Crystal  Theory  Shortest N–Si bond length between adsorbate and surface [angstrom]  Shortest C–Co bond length between adsorbate and surface [angstrom]  Shortest C–Si bond length between adsorbate and surface [angstrom]  Longest carbon-nitrogen bond length in the adsorbate [angstrom]  C–C bond length in the adsorbate [angstrom]
CH3N(CH3)CH2CNCH3 on the Si-terminated (111) surface of CoSi2  rev-vdW-DF2  1.79  1.99  2.01  1.51  1.52